DFT results

PBEsol on r2SCAN+rVV10 geometries gives a shorted capacitor of polar (Pca21) ZrO2 (111) between Si-ended NiSi2(111) electrodes (6 cation planes thick, fluorite-type NiSi2 strained to fit the film, abrupt single-domain model, polarization counted from cubic fluorite) (remark: the same calculation in r2SCAN+rVV10 missed its lab check; the electrode is strained by up to 5.6%; includes any change in the interface's bonding) a change in electron Schottky barrier height on polarization reversal (P away from minus toward the electrode) of -0.35 eV.

r2SCAN+rVV10 predicts that the band of the umbrella of CH3 bonded to Si (3 modes per cell) at the reacting site after the step N-H* + SiMe3Cl → N-SiMe3* + HCl on β-Si3N4(0001) with 6.0 NH2 and 6.0 NH per nm² (1.5 nm² cell) (remark: such values missed their lab check in r2SCAN+rVV10; the product may have lower forms) has a lowest harmonic frequency in the band of 1251 cm^-1, a harmonic frequency ω of the band's highest-frequency mode of 1263 cm^-1, a harmonic IR band position for out-of-plane polarization of 1260 cm^-1 and a harmonic wavenumber for an electric field parallel to the surface of 1253 cm^-1.

HSE06 on r2SCAN geometries gives the 24 Zn atoms in amorphous 5:1:3 indium-gallium-zinc oxide (defect-free, quenched sample 3) (remark: such values missed their lab check; a learned potential made the glass) a site-averaged absolute value of C_Q for ⁶⁷Zn (all Zn sites) of 19.9 MHz, an average absolute nuclear quadrupole coupling constant (C_Q) of ⁶⁷Zn for the 20 sites with 4-fold oxygen coordination of 20.8 MHz and an average absolute nuclear quadrupole coupling constant (C_Q) of ⁶⁷Zn for the 4 sites with 5-fold oxygen coordination of 15.4 MHz.

HSE06 on r2SCAN geometries predicts that an In atom (bonded to 6 O; 2.76 Å from the defect) at interstitial H (charge -1; as a hydroxyl; nearest metals Ga at 2.4 Å, In at 2.5 Å, In at 2.6 Å, In at 2.8 Å and Ga at 3.0 Å) in low-density amorphous InGaZnO4 (4.75 g/cm³) (remark: such values missed their lab check, which had only other elements; a learned potential made the glass; it may ionize in a larger cell; metals trap two of the electrons, and in HSE06 such forms are almost never as stable as charge +1) has a ¹¹⁵In quadrupole coupling C_Q (eQV_zz/h) of 238 MHz.

r2SCAN+rVV10 gives a surface Ni atom (bonded to 5 Si, and to Al of the adsorbate; 0.1 Å below the adsorbate-free surface's top heavy atom) beside intact adsorbed AlMe2Cl on clean (010) face of orthorhombic NiSi (Pnma, shortest axis b) (coverage 0.89 per nm²) (remark: the thin slab distorts; the surface is metastable, as it has a lower form; at best metastable, as a reacted form is lower) a shortest Ni–Si bond length of 2.27 Å, a longest Ni-Si bond distance of 2.57 Å and a nickel–aluminum bond distance to the adsorbate of 2.43 Å.

HSE06 gives an O vacancy with added F near the interface of amorphous Al2O3 on amorphous SiO2 (0.6 Å into the amorphous Al2O3 from interface 1) (remark: one site in one model; includes a wider rearrangement of the stack; an unsure charge correction; not checked against measurements) a fluorine binding energy (positive when bound, relative to the free atom) for a charge-conserving reaction at q = +1 of 7.51 eV and a binding energy with respect to atomic F (positive = exothermic binding) at E_F = E_V + E_g/2 of amorphous Al2O3 of 6.82 eV.

r2SCAN gives the point defect V_Zr in monoclinic zirconium oxide (charge -4, atom: O with 2 Zr at 1.93 to 2.02 Å, 2.2 Å from the defect) an O Bader charge q (ground state) of -1.20 e and a change in O Bader charge relative to the perfect crystal of 0.10 e.

ωB97X-D3(BJ) gives gaseous Ta(OMe)5⁺ (doublet, cation of: pentamethoxotantalum) a net Hirshfeld charge on the Ta atom of 0.93 e, a minimum Hirshfeld charge of any OMe ligand of -0.07 e, a maximum methoxo ligand charge (Hirshfeld) of 0.25 e, a Hirshfeld atomic spin population of tantalum of 0.01, a lowest net spin population on one methoxy moiety from Hirshfeld partitioning of 0.00 and a maximum Hirshfeld spin on an individual OCH₃ fragment of 0.96.

ωB97M-V//ωB97X-D3(BJ) predicts that the gas-phase dissociative electron attachment e⁻ + C6H5I → C6H4I⁻ (SMILES Ic1[c]cccc1) + H (parent molecule: iodobenzene) (remark: not checked against measurements) has a thermochemical onset at 0 K of 3.00 eV.

r2SCAN-D4//PBE0-D3(BJ) gives the gas-phase reaction [ZrBr4]2 → 2 ZrBr4 (remark: not checked against measurements) a dissociation enthalpy (T = 298 K) of 22.7 kJ/mol.

ωB97X-D3(BJ) predicts that gaseous SiH(OEt)2⁻ (singlet, anion of: diethoxohydridosilicon) has a centre-to-ligand Si–H distance of 1.559 Å, a min. Si-O distance (centre to ligand) of 1.742 Å, a longest Si–O distance from the central atom to a ligand of 1.753 Å, a smallest hydrogen–silicon–oxygen angle of 93 °, a maximum H-Si-O angle of 97 ° and an O–Si–O angle of 101 °.

transition-state theory on ωB97M(2)//PBE0-D3(BJ) predicts that the gas-phase reaction As(NEt2)3 + H2O → As(NEt2)2(OH) + HNEt2 (remark: not checked against measurements; the barrier from the reactants' complex may be much higher) has a log10 k_eff (s⁻¹) per molecule at 100 Pa co-reactant pressure and 200 °C of -6.4, a log10 k_eff (s⁻¹) per molecule at 100 Pa co-reactant pressure and 300 °C of -5.0 and a log10 k_eff (s⁻¹) per molecule at 100 Pa co-reactant pressure and 400 °C of -4.0.

self-consistent HSE06 on r2SCAN+rVV10 geometries gives a shorted capacitor of wurtzite Al0.67Sc0.33N (0001) between N-ended VN(111) electrodes (8 cation planes thick, ordered alloy with zigzag chains of the rarer cation, rock-salt VN strained to fit the film, abrupt single-domain model) (remark: not checked against measurements; an electrode reconstructed; sensitive to spin; a hybrid is unreliable in the metal) an out-of-plane electric field in the film (negative when opposite to the polarization) of -0.2 MV/cm.

rev-vdW-DF2 predicts that SiMe2Cl2 adsorbed on bare TiN(100) (coverage 0.86 per nm², intact) (remark: partly dissociated, with a bond stretched by over 18%; at best metastable, as a reacted form is lower in r2SCAN+rVV10) has a shortest Cl_ads–Ti_surf bond distance of 2.51 Å.

r2SCAN on PBEsol geometries predicts that randomly distributed substitutional Co on Al sites in cobalt monoaluminide (Pm-3m) (6.1 per 100 lattice sites, or 12% of the Al sites, begun with parallel moments) (remark: this functional tends to overestimate metals' moments) has a mean absolute local magnetic moment of 0.44 μ_B and a largest local magnetic moment magnitude of 2.18 μ_B.

RPBE predicts that P substituting for Al at the Σ5 (310)[001] symmetric tilt grain boundary in CsCl-type NiAl (one solute atom per 0.78 nm²) (remark: not checked against measurements) has an energy of the solute at its most stable segregation site minus that on a substitutional site in bulk NiAl of -0.77 eV.